Relaxed structures from a DFT study of SiH4 adsorbed on Si-terminated PtSi(011) (axes b < a < c) precovered with 17.7 Pt per nm²

They can include metastable forms and reference structures, such as a clean host or a free molecule. Learned potentials proposed many of the starting structures, and made any amorphous part.

A slab (H4Pt76Si49), relaxed in rev-vdW-DF2 with the first 48 atoms held:
129
Lattice="13.2958 0 0 -5.9615 11.8844 0 0 0 27.5" pbc="T T F"
Si 6.135 1.099 6
Si 12.101 1.52 6
Si 1.321 4.07 6
Si 7.286 4.491 6
Si -3.494 7.041 6
Si 2.472 7.462 6
Si 4.988 10.012 6
Si -2.342 10.433 6
Pt 3.877 0.831 6.859
Pt 8.06 2.352 6.859
Pt -0.938 3.802 6.859
Pt 3.245 5.323 6.859
Pt 7.544 6.773 6.859
Pt -1.569 8.294 6.859
Pt 2.729 9.744 6.859
Pt 6.912 11.265 6.859
Pt 10.164 0.376 7.21
Pt 1.167 1.826 7.21
Pt 5.35 3.347 7.21
Pt 9.648 4.797 7.21
Pt 0.535 6.318 7.21
Pt 4.834 7.768 7.21
Pt -4.279 9.289 7.21
Pt 0.019 10.739 7.21
Si 7.906 0.108 8.069
Si 10.422 2.658 8.069
Si 3.091 3.079 8.069
Si 5.607 5.629 8.069
Si -1.723 6.051 8.069
Si 0.793 8.601 8.069
Si 6.758 9.022 8.069
Si -4.021 11.572 8.069
Si 4.608 0.151 9.099
Si 7.124 2.701 9.099
Si -0.206 3.122 9.099
Si 2.31 5.672 9.099
Si 8.275 6.093 9.099
Si -2.505 8.643 9.099
Si 3.461 9.065 9.099
Si 5.977 11.615 9.099
Pt 0.567 0.984 9.958
Pt 4.866 2.433 9.958
Pt 9.049 3.955 9.958
Pt 0.051 5.405 9.958
Pt 4.234 6.926 9.958
Pt 8.533 8.376 9.958
Pt -0.58 9.897 9.958
Pt 3.719 11.347 9.958
Pt 2.162 3.44 10.215
Pt 1.517 7.897 10.225
Pt 5.834 9.376 10.239
Pt 6.937 0.453 10.254
Pt 11.143 1.962 10.26
Pt 6.361 4.946 10.272
Pt -2.69 6.383 10.265
Pt -3.273 10.889 10.278
Si 8.865 1.699 11.121
Si -1.945 4.257 11.133
Si -0.782 7.656 11.115
Si 1.707 10.2 11.077
Si 2.956 1.269 11.166
Si 4.126 4.621 11.162
Si 6.61 7.208 11.18
Si 7.796 10.566 11.186
Si 0.757 4.631 12.245
Si 4.414 10.573 12.214
Si -0.522 1.116 12.297
Si 5.566 1.708 12.259
Si 8.075 4.286 12.289
Si 3.173 7.046 12.297
Si 9.194 7.672 12.278
Si -1.568 10.236 12.289
Pt 1.424 2.356 12.678
Pt 5.113 8.311 12.746
Pt 0.808 7.022 12.832
Pt 10.443 1.067 12.91
Pt 5.755 4.009 13.033
Pt 0.437 11.399 13.048
Pt 10.034 5.484 13.081
Pt 2.442 9.407 13.137
Pt -3.898 9.971 13.072
Pt 7.822 2.008 13.243
Pt 3.042 4.823 13.236
Pt 6.652 10.762 13.232
Pt 3.704 0.562 13.344
Pt -1.222 3.513 13.25
Pt -1.825 7.974 13.262
Pt 7.326 6.514 13.364
Si 9.788 3.209 14.243
Si -0.986 5.799 14.219
Si 0.159 9.148 14.25
Si 2.728 11.636 14.214
Si 4.466 2.663 14.651
Si 5.436 5.839 14.743
Si 8.028 8.651 14.683
Pt -0.017 1.111 14.781
Pt 3.478 7.194 14.831
Si -3.986 11.77 14.884
Pt 2.194 2.914 15.154
Pt 1.248 5.503 15.191
Pt 5.746 8.97 15.279
Pt 5.006 11.594 15.319
Pt -3.49 7.407 15.745
Pt 6.117 1.456 15.925
Pt 3.149 9.751 15.859
Pt 8.188 3.109 16.015
Pt 0.612 10.72 16.037
Pt -0.372 3.595 16.056
Pt 10.26 4.809 16.058
Pt 7.76 5.765 16.122
Pt 1.134 8.032 16.078
Pt -1.406 9.031 16.114
Pt -1.868 11.682 16.197
Pt 5.747 4.058 16.319
Pt 8.591 0.493 16.38
Pt 10.696 2.127 16.386
Pt -0.98 6.404 16.427
Pt -3.868 9.979 16.416
Pt 3.329 5.018 16.699
Pt 5.353 6.745 16.894
Pt 6.977 10.983 16.942
Pt 7.532 8.245 17.137
Pt 1.696 0.801 17.174
Pt 3.894 2.369 17.175
H 10.532 3.625 17.316
Si -0.545 1.508 17.452
H 6.858 9.619 18.024
H 2.479 2.17 18.081
H -0.781 1.794 18.916

A slab (H4Pt76Si49), relaxed in rev-vdW-DF2 with the first 48 atoms held:
129
Lattice="13.2958 0 0 -5.9615 11.8844 0 0 0 27.5" pbc="T T F"
Si 6.135 1.099 6
Si 12.101 1.52 6
Si 1.321 4.07 6
Si 7.286 4.491 6
Si -3.494 7.041 6
Si 2.472 7.462 6
Si 4.988 10.012 6
Si -2.342 10.433 6
Pt 3.877 0.831 6.859
Pt 8.06 2.352 6.859
Pt -0.938 3.802 6.859
Pt 3.245 5.323 6.859
Pt 7.544 6.773 6.859
Pt -1.569 8.294 6.859
Pt 2.729 9.744 6.859
Pt 6.912 11.265 6.859
Pt 10.164 0.376 7.21
Pt 1.167 1.826 7.21
Pt 5.35 3.347 7.21
Pt 9.648 4.797 7.21
Pt 0.535 6.318 7.21
Pt 4.834 7.768 7.21
Pt -4.279 9.289 7.21
Pt 0.019 10.739 7.21
Si 7.906 0.108 8.069
Si 10.422 2.658 8.069
Si 3.091 3.079 8.069
Si 5.607 5.629 8.069
Si -1.723 6.051 8.069
Si 0.793 8.601 8.069
Si 6.758 9.022 8.069
Si -4.021 11.572 8.069
Si 4.608 0.151 9.099
Si 7.124 2.701 9.099
Si -0.206 3.122 9.099
Si 2.31 5.672 9.099
Si 8.275 6.093 9.099
Si -2.505 8.643 9.099
Si 3.461 9.065 9.099
Si 5.977 11.615 9.099
Pt 0.567 0.984 9.958
Pt 4.866 2.433 9.958
Pt 9.049 3.955 9.958
Pt 0.051 5.405 9.958
Pt 4.234 6.926 9.958
Pt 8.533 8.376 9.958
Pt -0.58 9.897 9.958
Pt 3.719 11.347 9.958
Pt 11.151 1.96 10.247
Pt 2.16 3.428 10.222
Pt 1.525 7.904 10.248
Pt 5.824 9.378 10.222
Pt 6.945 0.453 10.271
Pt 6.345 4.944 10.306
Pt -2.683 6.395 10.256
Pt -3.282 10.883 10.303
Si 8.87 1.702 11.138
Si -1.944 4.257 11.108
Si -0.751 7.634 11.123
Si 1.741 10.205 11.11
Si 2.93 1.269 11.187
Si 4.106 4.629 11.181
Si 6.585 7.221 11.18
Si 7.78 10.57 11.183
Si 0.759 4.649 12.214
Si 9.163 7.604 12.245
Si 4.458 10.647 12.234
Si -0.444 1.234 12.31
Si 5.513 1.637 12.25
Si 8.004 4.242 12.277
Si 3.223 7.201 12.303
Si -1.608 10.186 12.28
Pt 1.539 2.456 12.768
Pt 5.204 8.411 12.772
Pt 10.47 1.115 12.899
Pt 0.836 7.001 12.901
Pt 10.01 5.437 12.979
Pt 0.401 11.338 12.999
Pt 5.671 3.923 13.107
Pt -3.932 9.861 13.127
Pt -1.213 3.521 13.216
Pt 3.052 5.01 13.23
Pt 2.515 9.472 13.189
Pt 6.749 10.927 13.246
Pt 7.809 1.971 13.29
Pt -1.814 7.914 13.256
Pt 3.613 0.476 13.361
Pt 7.263 6.429 13.354
Si 9.727 3.303 14.201
Si 0.175 9.158 14.195
Si -0.948 5.789 14.321
Si 2.788 11.835 14.475
Si 4.399 2.426 14.666
Si 8.065 8.36 14.669
Pt 0.064 1.462 14.864
Si 5.408 5.648 14.878
Pt 3.72 7.388 14.86
Si -4.228 11.583 14.883
Pt 2.236 3.253 15.293
Pt 5.896 9.183 15.3
Pt 5.154 11.767 15.307
Pt 1.535 5.836 15.383
Pt 6.445 1.817 15.74
Pt -3.179 7.747 15.787
Pt -0.268 4.048 15.907
Pt 10.528 5.101 15.924
Pt 3.387 9.921 15.891
Pt 0.904 11.063 15.877
Pt 4.412 0.091 16.107
Pt 11.067 2.363 16.1
Pt 8.093 6.026 16.117
Pt 1.358 8.322 16.071
Pt 8.565 3.371 16.23
Pt -1.075 9.327 16.21
Pt -0.726 6.706 16.475
Pt 3.723 5.182 16.61
Pt 7.354 11.144 16.608
Pt 6.19 4.289 16.659
Pt -3.45 10.243 16.667
Pt 2.021 1.046 16.841
Pt 5.694 6.981 16.847
Pt 8.92 0.684 16.883
Pt 7.834 8.553 17.041
Pt 4.173 2.601 17.051
H 1.625 11.552 17.393
Si 10.4 1.966 18.321
H 9.08 0.962 18.621
H 11.503 1.238 19.018
H 9.993 3.17 19.095

A slab (H4Pt76Si49), relaxed in rev-vdW-DF2 with the first 48 atoms held:
129
Lattice="13.2958 0 0 -5.9615 11.8844 0 0 0 27.5" pbc="T T F"
Si 6.135 1.099 6
Si 12.101 1.52 6
Si 1.321 4.07 6
Si 7.286 4.491 6
Si -3.494 7.041 6
Si 2.472 7.462 6
Si 4.988 10.012 6
Si -2.342 10.433 6
Pt 3.877 0.831 6.859
Pt 8.06 2.352 6.859
Pt -0.938 3.802 6.859
Pt 3.245 5.323 6.859
Pt 7.544 6.773 6.859
Pt -1.569 8.294 6.859
Pt 2.729 9.744 6.859
Pt 6.912 11.265 6.859
Pt 10.164 0.376 7.21
Pt 1.167 1.826 7.21
Pt 5.35 3.347 7.21
Pt 9.648 4.797 7.21
Pt 0.535 6.318 7.21
Pt 4.834 7.768 7.21
Pt -4.279 9.289 7.21
Pt 0.019 10.739 7.21
Si 7.906 0.108 8.069
Si 10.422 2.658 8.069
Si 3.091 3.079 8.069
Si 5.607 5.629 8.069
Si -1.723 6.051 8.069
Si 0.793 8.601 8.069
Si 6.758 9.022 8.069
Si -4.021 11.572 8.069
Si 4.608 0.151 9.099
Si 7.124 2.701 9.099
Si -0.206 3.122 9.099
Si 2.31 5.672 9.099
Si 8.275 6.093 9.099
Si -2.505 8.643 9.099
Si 3.461 9.065 9.099
Si 5.977 11.615 9.099
Pt 0.567 0.984 9.958
Pt 4.866 2.433 9.958
Pt 9.049 3.955 9.958
Pt 0.051 5.405 9.958
Pt 4.234 6.926 9.958
Pt 8.533 8.376 9.958
Pt -0.58 9.897 9.958
Pt 3.719 11.347 9.958
Pt 2.163 3.428 10.227
Pt 1.522 7.893 10.249
Pt 5.831 9.37 10.227
Pt 6.942 0.464 10.258
Pt 11.151 1.952 10.251
Pt 6.344 4.945 10.308
Pt -2.687 6.403 10.258
Pt -3.283 10.887 10.308
Si 8.881 1.696 11.134
Si -1.953 4.262 11.085
Si -0.748 7.634 11.13
Si 1.72 10.206 11.076
Si 2.925 1.274 11.19
Si 4.109 4.627 11.194
Si 6.592 7.218 11.186
Si 7.78 10.569 11.195
Si 0.774 4.652 12.21
Si 4.458 10.605 12.208
Si -0.433 1.251 12.308
Si 5.505 1.668 12.258
Si 8.008 4.262 12.274
Si 3.243 7.187 12.302
Si 9.174 7.612 12.256
Si -1.613 10.205 12.279
Pt 1.557 2.466 12.788
Pt 5.226 8.409 12.79
Pt 10.444 1.043 12.93
Pt 0.823 6.979 12.926
Pt 10.026 5.431 12.997
Pt 0.415 11.373 12.989
Pt 5.672 3.943 13.135
Pt 2.48 9.417 13.133
Pt -3.948 9.882 13.143
Pt -1.21 3.481 13.15
Pt 3.052 5.025 13.241
Pt 6.729 10.967 13.242
Pt 7.81 2.011 13.259
Pt -1.814 7.946 13.252
Pt 3.619 0.489 13.368
Pt 7.282 6.436 13.364
Si 0.171 9.203 14.198
Si 9.744 3.288 14.252
Si -0.989 5.776 14.261
Si 2.687 11.723 14.257
Si 4.407 2.436 14.686
Si 8.074 8.376 14.684
Pt 0.092 1.497 14.887
Si 5.428 5.673 14.9
Pt 3.752 7.439 14.889
Si -4.2 11.612 14.904
Pt 2.253 3.288 15.328
Pt 5.922 9.229 15.328
Pt 1.583 5.882 15.434
Pt 5.257 11.818 15.427
Pt 6.473 1.85 15.81
Pt -0.264 4.103 15.84
Pt -3.162 7.793 15.825
Pt 3.402 10.042 15.83
Pt 11.034 2.439 16.036
Pt 10.54 5.147 15.969
Pt 1.393 8.391 16.042
Pt 0.909 11.088 15.952
Pt 4.444 0.134 16.13
Pt 8.108 6.078 16.132
Pt -1.052 9.373 16.216
Pt 8.597 3.418 16.321
Pt 8.932 0.797 16.39
Pt -0.702 6.756 16.386
Pt 3.752 5.221 16.628
Pt 7.42 11.166 16.638
Pt 6.214 4.344 16.701
Pt -3.411 10.285 16.711
Pt 2.056 1.081 16.868
Pt 5.72 7.024 16.865
Pt 4.197 2.651 17.068
Pt 7.863 8.594 17.067
H 8.34 3.334 18.514
H 9.572 5.278 19.334
H 10.577 3.043 19.449
Si 9.32 3.83 19.567
H 8.687 3.614 20.901

A slab (H4Pt76Si49), relaxed in rev-vdW-DF2 with the first 48 atoms held:
129
Lattice="13.2958 0 0 -5.9615 11.8844 0 0 0 27.5" pbc="T T F"
Si 6.135 1.099 6
Si 12.101 1.52 6
Si 1.321 4.07 6
Si 7.286 4.491 6
Si -3.494 7.041 6
Si 2.472 7.462 6
Si 4.988 10.012 6
Si -2.342 10.433 6
Pt 3.877 0.831 6.859
Pt 8.06 2.352 6.859
Pt -0.938 3.802 6.859
Pt 3.245 5.323 6.859
Pt 7.544 6.773 6.859
Pt -1.569 8.294 6.859
Pt 2.729 9.744 6.859
Pt 6.912 11.265 6.859
Pt 10.164 0.376 7.21
Pt 1.167 1.826 7.21
Pt 5.35 3.347 7.21
Pt 9.648 4.797 7.21
Pt 0.535 6.318 7.21
Pt 4.834 7.768 7.21
Pt -4.279 9.289 7.21
Pt 0.019 10.739 7.21
Si 7.906 0.108 8.069
Si 10.422 2.658 8.069
Si 3.091 3.079 8.069
Si 5.607 5.629 8.069
Si -1.723 6.051 8.069
Si 0.793 8.601 8.069
Si 6.758 9.022 8.069
Si -4.021 11.572 8.069
Si 4.608 0.151 9.099
Si 7.124 2.701 9.099
Si -0.206 3.122 9.099
Si 2.31 5.672 9.099
Si 8.275 6.093 9.099
Si -2.505 8.643 9.099
Si 3.461 9.065 9.099
Si 5.977 11.615 9.099
Pt 0.567 0.984 9.958
Pt 4.866 2.433 9.958
Pt 9.049 3.955 9.958
Pt 0.051 5.405 9.958
Pt 4.234 6.926 9.958
Pt 8.533 8.376 9.958
Pt -0.58 9.897 9.958
Pt 3.719 11.347 9.958
Pt 2.157 3.436 10.22
Pt 1.52 7.906 10.237
Pt 5.828 9.372 10.221
Pt 6.943 0.452 10.259
Pt 11.156 1.972 10.255
Pt 6.348 4.939 10.302
Pt -2.685 6.397 10.262
Pt -3.281 10.883 10.302
Si 8.872 1.697 11.126
Si -1.925 4.268 11.114
Si -0.765 7.646 11.142
Si 1.727 10.2 11.103
Si 2.918 1.276 11.177
Si 4.115 4.624 11.179
Si 6.595 7.212 11.186
Si 7.778 10.567 11.181
Si 5.497 1.651 12.249
Si 0.789 4.711 12.246
Si 9.175 7.58 12.249
Si 4.446 10.608 12.219
Si -0.449 1.237 12.302
Si 8.02 4.238 12.282
Si 3.23 7.168 12.304
Si -1.615 10.176 12.289
Pt 1.518 2.461 12.76
Pt 5.202 8.399 12.766
Pt 10.469 1.084 12.89
Pt 0.857 7.086 12.878
Pt 10.023 5.41 12.963
Pt 0.384 11.372 12.986
Pt 5.696 3.908 13.121
Pt -3.94 9.849 13.109
Pt -1.158 3.541 13.214
Pt 3.082 4.97 13.243
Pt 2.475 9.48 13.204
Pt 6.744 10.934 13.245
Pt 7.815 1.973 13.268
Pt -1.812 7.903 13.308
Pt 3.587 0.481 13.351
Pt 7.265 6.41 13.361
Si 9.81 3.224 14.218
Si 0.146 9.211 14.218
Si 2.724 11.736 14.322
Si -0.89 5.819 14.423
Si 4.38 2.415 14.666
Si 8.057 8.352 14.664
Si -4.262 11.601 14.848
Pt 0.004 1.475 14.872
Si 5.373 5.641 14.861
Pt 3.688 7.398 14.851
Pt 2.21 3.231 15.267
Pt 1.421 5.815 15.266
Pt 5.881 9.183 15.291
Pt 5.165 11.763 15.347
Pt 6.427 1.788 15.793
Pt 10.509 5.084 15.811
Pt -3.193 7.725 15.771
Pt 3.375 9.971 15.912
Pt 0.878 11.026 15.918
Pt 4.401 0.076 16.1
Pt 10.956 2.351 16.108
Pt -0.288 3.934 16.064
Pt 8.073 6.013 16.115
Pt 8.529 3.369 16.225
Pt 1.437 8.288 16.169
Pt -1.084 9.284 16.21
Pt 8.877 0.746 16.488
Pt 6.149 4.293 16.645
Pt 3.65 5.196 16.573
Pt -3.462 10.222 16.614
Pt 7.364 11.124 16.591
Pt 2.003 1.031 16.823
Pt 5.668 6.973 16.82
Pt -0.774 6.609 16.863
Pt 4.137 2.608 17.034
Pt 7.819 8.535 17.034
H -0.335 4.988 17.436
Si 0.506 7.972 18.316
H -1.048 7.026 18.487
H 0.028 9.171 19.059
H 1.498 7.231 19.155

A slab (H4Pt76Si49), relaxed in rev-vdW-DF2 with the first 48 atoms held:
129
Lattice="13.2958 0 0 -5.9615 11.8844 0 0 0 27.5" pbc="T T F"
Si 6.135 1.099 6
Si 12.101 1.52 6
Si 1.321 4.07 6
Si 7.286 4.491 6
Si -3.494 7.041 6
Si 2.472 7.462 6
Si 4.988 10.012 6
Si -2.342 10.433 6
Pt 3.877 0.831 6.859
Pt 8.06 2.352 6.859
Pt -0.938 3.802 6.859
Pt 3.245 5.323 6.859
Pt 7.544 6.773 6.859
Pt -1.569 8.294 6.859
Pt 2.729 9.744 6.859
Pt 6.912 11.265 6.859
Pt 10.164 0.376 7.21
Pt 1.167 1.826 7.21
Pt 5.35 3.347 7.21
Pt 9.648 4.797 7.21
Pt 0.535 6.318 7.21
Pt 4.834 7.768 7.21
Pt -4.279 9.289 7.21
Pt 0.019 10.739 7.21
Si 7.906 0.108 8.069
Si 10.422 2.658 8.069
Si 3.091 3.079 8.069
Si 5.607 5.629 8.069
Si -1.723 6.051 8.069
Si 0.793 8.601 8.069
Si 6.758 9.022 8.069
Si -4.021 11.572 8.069
Si 4.608 0.151 9.099
Si 7.124 2.701 9.099
Si -0.206 3.122 9.099
Si 2.31 5.672 9.099
Si 8.275 6.093 9.099
Si -2.505 8.643 9.099
Si 3.461 9.065 9.099
Si 5.977 11.615 9.099
Pt 0.567 0.984 9.958
Pt 4.866 2.433 9.958
Pt 9.049 3.955 9.958
Pt 0.051 5.405 9.958
Pt 4.234 6.926 9.958
Pt 8.533 8.376 9.958
Pt -0.58 9.897 9.958
Pt 3.719 11.347 9.958
Pt 2.163 3.428 10.227
Pt 1.522 7.894 10.249
Pt 5.83 9.37 10.227
Pt 6.943 0.464 10.258
Pt 11.151 1.952 10.251
Pt 6.345 4.945 10.308
Pt -2.687 6.403 10.259
Pt -3.282 10.887 10.308
Si 8.88 1.697 11.136
Si -1.953 4.263 11.086
Si -0.748 7.635 11.13
Si 1.72 10.206 11.077
Si 2.926 1.274 11.19
Si 4.11 4.627 11.193
Si 6.593 7.218 11.186
Si 7.78 10.569 11.194
Si 0.773 4.652 12.21
Si 4.459 10.606 12.209
Si -0.434 1.251 12.307
Si 5.506 1.667 12.259
Si 8.009 4.262 12.275
Si 3.243 7.187 12.302
Si 9.174 7.611 12.256
Si -1.611 10.205 12.28
Pt 1.556 2.466 12.787
Pt 5.225 8.408 12.789
Pt 10.444 1.044 12.928
Pt 0.823 6.98 12.925
Pt 10.025 5.431 12.999
Pt 0.416 11.373 12.99
Pt 5.672 3.942 13.134
Pt 2.482 9.419 13.135
Pt -3.946 9.881 13.141
Pt -1.21 3.482 13.151
Pt 3.052 5.024 13.239
Pt 6.73 10.966 13.242
Pt 7.811 2.012 13.263
Pt -1.814 7.946 13.253
Pt 3.619 0.489 13.368
Pt 7.282 6.436 13.364
Si 0.171 9.203 14.197
Si 9.745 3.288 14.256
Si -0.991 5.777 14.264
Si 2.689 11.725 14.262
Si 4.41 2.435 14.687
Si 8.075 8.376 14.683
Pt 0.09 1.496 14.885
Si 5.434 5.668 14.903
Pt 3.752 7.436 14.886
Si -4.202 11.612 14.901
Pt 2.253 3.287 15.325
Pt 5.923 9.228 15.326
Pt 1.581 5.881 15.43
Pt 5.255 11.816 15.422
Pt 6.474 1.85 15.814
Pt -0.265 4.101 15.839
Pt -3.162 7.79 15.825
Pt 3.402 10.039 15.832
Pt 11.034 2.436 16.038
Pt 10.541 5.145 15.975
Pt 1.393 8.389 16.042
Pt 0.91 11.088 15.952
Pt 4.445 0.134 16.131
Pt 8.109 6.075 16.136
Pt -1.052 9.372 16.215
Pt 8.599 3.415 16.328
Pt 8.933 0.794 16.399
Pt -0.702 6.754 16.389
Pt 3.749 5.221 16.626
Pt 7.418 11.165 16.636
Pt 6.21 4.345 16.712
Pt -3.412 10.284 16.707
Pt 2.055 1.079 16.865
Pt 5.718 7.025 16.865
Pt 4.194 2.65 17.068
Pt 7.863 8.593 17.067
H 8.625 3.248 18.498
H 8.744 5.455 19.533
H 6.681 4.14 19.677
Si 8.171 4.09 19.68
H 8.667 3.43 20.923
